Compound  Symmetry  Case  Method  Remark  Result
Ba1 Ge1 Li2 O4(100) surface  #121  slab thickness = 13.4 Å  DFT-PBEsol  -  γ_surf 0.83 J m⁻²
Ca2NCl  P63/mmc  neutral N vacancy, 32-atom cell  DD-RSH-CAM  -  calculated largest energy gap near the Fermi level 2.176 eV; calculated E_LUMO − E_HOMO 0.000 eV
Al1 Ca2 Ni3 Si4  #115  V_Si⁰ (site 3 of 3), 30-atom simulation cell, with respect to the elemental phases  DFT-HSE06  doubtful: it includes the strain energy of another functional's geometry  defect formation energy 1.70 eV
Ba2 O8 Zr3(110) surface  #12  slab thickness = 11.5 Å  DFT-r2SCAN  -  E_vac − E_VBM 5.23 eV
Ag1 Au1 Ge2 La1(100) surface  #119  slab thickness = 8.7 Å  HISS  -  density of states within about 0.2 eV of the Fermi energy 0.396 states/eV per atom
β-Al2TiO5  Cmcm  Sb substituting for Ti, 1 in 6  r2SCAN+rVV10  -  ΔE_sub 7.42 eV
Ni4 Ta3  #139  -  SOGGA  doubtful: it includes the strain energy of another functional's geometry  E_f -0.28 eV/atom
Al2 C4 W3 Zr3  #156  V_Al⁰ (next to 6 Al, 3 W and 3 Zr), 48-atom simulation cell, with respect to the elemental phases  PET-MAD-S 1.6 (machine-learned potential)  -  defect formation energy 2.99 eV
Sc2LiAgHf2Se8  Imm2  -  DFT-HSE06  -  calculated VBM–CBM gap 1.40 eV
Cu1 Mg7 O8  #123  V_Mg⁰ (site 2 of 4), 64-atom simulation cell, with respect to the elemental phases  MACE-MPA-0 (machine-learned potential)  -  defect formation energy 5.61 eV
Ba1 Mn1 P2 Se8(10-10) surface  #147  slab thickness = 10.5 Å  DFT-HSE06  -  CBM depth below vacuum 5.60 eV
Co1 O6 Ru1 Sr3  #167  Ta_Ru, 1 out of 4  DFT-HSE06  doubtful  calculated largest energy gap near the Fermi level 0.635 eV; calculated E_LUMO − E_HOMO 0.375 eV
TiS3  P21/m  Cu substituting for Ti, 1 in 8  rVV10  -  unit cell dimension a 5.091 Å; cell parameter along the b axis 3.452 Å; lattice constant c 8.890 Å; average of the 8 shortest interatomic distances from the doping site 2.688 Å; relative change in volume per atom 2.161 %
Ca3 Hf1 N6 Sn2  #12  -  DFT-HSE06  -  calculated VBM–CBM gap 2.74 eV
double perovskite LiLa2ReO6  -  -  DFT-r2SCAN  -  largest on-site spin moment 1.032 μ_B
KZnAsO4  C2  -  DFT-r2SCAN  -  V/N 17.2 Å3/atom
Au2 Ir1 Sc1  #123  Ir_Au⁰, 32-atom simulation cell, with respect to the elemental phases  DFT-PBEsol  -  defect formation energy 0.00 eV
Si1 Ti1(010) surface  #65  slab thickness = 8.3 Å  DFT-PBEsol  -  work function Φ 3.65 eV
Mn1 Ru2 Ta3  #123  -  r2SCAN+rVV10  -  E_f -0.30 eV/atom
La4 N2 S1 Se2  #12  -  DFT-PBEsol  -  lowest Γ-point phonon frequency excluding acoustic modes (imaginary reported as negative) 75.28 cm-1
Ba3 O9 Ru2 Zr1  #194  -  PBEsol+DMFT  -  largest local d moment surviving at long times in the paramagnet 0.985 μ_B; largest instantaneous d-shell moment m_inst 1.688 μ_B
Ag3 Br2 Cl3  #8  -  DFT-HSE06  -  calculated VBM–CBM gap 0.00 eV
Br1 Cs1(11-20) surface  #194  slab thickness = 12.4 Å  rMS-RPBEl  doubtful: it includes the strain energy of another functional's geometry  γ_surf 0.13 J m⁻²
La9Ru4In5  I4/mmm  neutral Ru interstitial, 36-atom cell  vdW-DF-C09  -  density of states within about 0.4 eV of the Fermi energy 0.731 states/eV per atom
Mg2Pb2Se3Te  P1  (010) surface, 4.2 Å film  HISS+SOC  -  calculated lowest direct band-gap energy E_dir 2.569 eV
Al2 C2 Cr1 Zr3  #156  Mn_Cr, 1 out of 4  PBEsol+DMFT  -  largest local d moment surviving at long times in the paramagnet 1.904 μ_B; largest instantaneous d-shell moment m_inst 2.630 μ_B
RbKAgP  Amm2  Sr substituting for Rb, 1 in 8  BLYP  -  calculated largest energy gap near the Fermi level 1.200 eV; calculated E_LUMO − E_HOMO 0.000 eV
Ag4HgGe2S7  Cc  Si substituting for Ge (site 1 of 2), 1 in 4  r2SCAN+SOC  -  ΔE_sub -1.02 eV
S1 Se7 Ta1 W3  #8  V_Se⁰ (site 2 of 7), 24 atoms per supercell  DFT-HSE06  doubtful: the average over energy may be far from the value at the Fermi level itself, and can even change the other way  density of states within about 0.4 eV of the Fermi energy 0.062 states/eV per atom
GaBN2  P3m1  -  AM05  -  calculated VBM–CBM gap 3.64 eV
C4 Hf1 Nb4 W1  #2  V_C⁰ (next to 1 Hf, 3 Nb and 2 W), 30 atoms per supercell  r2SCAN+SOC  -  density of states within about 0.4 eV of the Fermi energy 0.369 states/eV per atom
MnGa5  I4/mcm  Zn substituting for Ga (9-fold site), 1 in 20  r2SCAN+rVV10  doubtful: it includes the strain energy of another functional's geometry  ΔE_sub 0.23 eV